- Al5Co4Ti (P4/mmm, no. 123), neutral Co antisite on the Ti site, 40-atom cell, from the pure elements: r2SCAN (remark: doubtful: it includes the strain energy of another functional's geometry) formation enthalpy 0.5 eV
- Au4Mg6Sr (P-6m2, no. 187), neutral vacancy on the Mg sublattice (12-fold site), 33-atom cell, from the pure elements: PBEsol formation enthalpy 1.4 eV
- Sn2NbS6 (R-3, no. 148), neutral Sn interstitial, 36-atom cell, from the pure elements: PET-OMat-S (machine-learned potential) (remark: doubtful: it includes the strain energy of another functional's geometry) formation enthalpy 0.0 eV
- ZnCu5Mg4 (P4/mmm, no. 123), neutral vacancy on the Mg sublattice (8-fold site), 40-atom cell, from the pure elements: PBEsol formation enthalpy 1.6 eV
- V2Ta4C3 (P3m1, no. 156), neutral O interstitial, 36-atom cell, from the pure elements: PBEsol formation enthalpy -2.6 eV
- Sn5Ni5Zr4Sc (R3m, no. 160), neutral vacancy on the Zr sublattice (site 4 of 4), 45-atom cell, from the pure elements: SOGGA11 (remark: doubtful: it includes the strain energy of another functional's geometry) formation enthalpy 4.5 eV
- Zr3Ni4Bi2Sb2 (Fmm2), neutral Bi-on-Zr antisite (site 1 of 2), 33-atom cell, from the pure elements: PBEsol formation enthalpy 3.2 eV
- magnesium chromate (MgCrO4) (C2/m, no. 12), neutral vacancy on the Mg sublattice (site 2 of 2), 24-atom cell, from the pure elements: HSE06 formation enthalpy 9.9 eV
- La8SiGe5 (I-4), neutral N interstitial, 28-atom cell, from the pure elements: PET-OMat-S (machine-learned potential) formation enthalpy -1.4 eV
- Zn7CdO8 (P3m1, no. 156), neutral vacancy on the O sublattice (site 1 of 8), 48-atom cell, from the pure elements: PBEsol formation enthalpy 3.9 eV
- Co4MnY (F-43m, no. 216), neutral Co antisite on the Y site, 24-atom cell, from the pure elements: HSE06 (remark: doubtful: it includes the strain energy of another functional's geometry) formation enthalpy -0.3 eV
- Bi8Cu3La4 (P-4m2, no. 115), neutral vacancy on the Cu sublattice (site 1 of 3), 30-atom cell, from the pure elements: N12 (remark: doubtful: it includes the strain energy of another functional's geometry) formation enthalpy 0.4 eV
- RuCr8 (I4/mmm, no. 139), neutral C interstitial, 27-atom cell, Ru-rich: HSE06 (remark: doubtful: it includes the strain energy of another functional's geometry) formation enthalpy 1.5 eV
- Zn3Ag9La (P-1, no. 2), neutral Zn antisite on the Ag site (14-fold site), 26-atom cell, from the pure elements: PBEsol formation enthalpy 0.0 eV
- Ti6CuZn (P4/mmm), neutral Cu-on-Zn antisite, 32-atom cell, from the pure elements: PET-OMat-S (machine-learned potential) formation enthalpy 0.5 eV
- Al3RhCa2 (P63/mmc, no. 194), neutral Al antisite on the Rh site, 36-atom cell, from the pure elements: HSE06 (remark: doubtful: it includes the strain energy of another functional's geometry) formation enthalpy 1.6 eV
- Pt5CdP (P4/mmm), neutral Cd-on-P antisite, 28-atom cell, from the pure elements: r2SCAN+SOC (remark: doubtful: it includes the strain energy of another functional's geometry) formation enthalpy 3.4 eV
- Sn3Ir4La2Ge (P-4m2, no. 115), neutral Ir interstitial, 30-atom cell, from the pure elements: HSE06 (remark: doubtful: it includes the strain energy of another functional's geometry) formation enthalpy 0.9 eV
- Ir2RuY4 (R-3m, no. 166), neutral vacancy on the Y sublattice (7-fold site), 28-atom cell, from the pure elements: r2SCAN+SOC (remark: doubtful: it includes the strain energy of another functional's geometry) formation enthalpy 4.3 eV
- In2BaTe4 (I422, no. 97), neutral vacancy on the Te sublattice, 28-atom cell, from the pure elements: HSE06 formation enthalpy 1.9 eV
- RhHfGe (P31m, no. 157), neutral Ge antisite on the Hf site, 27-atom cell, from the pure elements: PBEsol formation enthalpy 2.6 eV
- W3NbS3Se5 (Pm, no. 6), neutral vacancy on the S sublattice (site 2 of 3), 24-atom cell, from the pure elements: r2SCAN+rVV10 formation enthalpy 3.9 eV
- Cs2OsO2F4 (C2/m), neutral O vacancy, 36-atom cell, from the pure elements: PBEsol formation enthalpy 3.6 eV
- Ga4In3As7 (R3, no. 146), neutral vacancy on the As sublattice (site 1 of 3), 28-atom cell, from the pure elements: PBEsol formation enthalpy 2.6 eV